Task: estimate the transition-state theory on HSE06-D3(BJ)//r2SCAN+rVV10 result for the reaction Si2H6 → SiH2(SiH3)* + H* (opening one of the surface's Si-O bonds) on amorphous SiO2 dried to 1.4 free OH per nm², with strained Si atoms exposed (surface cell area 1.45 nm², p = 10 Pa) (remark: r2SCAN+rVV10 missed its lab check on sticking probabilities; a lower, reacted state exists; one patch of a glass that a learned potential made; the slab has a lower form).
Answer: Arrhenius activation energy of the reaction from the adsorbed state at 250 °C 0.42 eV, log10(k/s⁻¹) from the adsorbed state at 250 °C 6.7, decadic logarithm of the reverse reaction rate constant, k in s⁻¹, at 250 °C -3.1 and base-10 logarithm of the per-site forward rate in s⁻¹ at 250 °C, assuming no reverse reaction 0.8